Computed values

Q: What does HSE06 ΔSCF on r2SCAN+rVV10 geometries give for a surface Zr atom (bonded to 5 O, and to F of the adsorbate; 1.0 Å below the adsorbate-free surface's top heavy atom) beside the adsorbed product of the step WF5* → WF4* + F* (earlier: WF6 dissociates at its bond to F) on bare, unpassivated (-111) surface of the monoclinic polymorph of ZrO2 (coverage 0.75 per nm²) (remark: its lab check passed, but had no case like this; the product may have lower forms; less sure for a transition metal in a compound)?
A: The Zr 3d5/2 chemical shift referenced to the substrate's own Zr 3d5/2 line is 0.52 eV.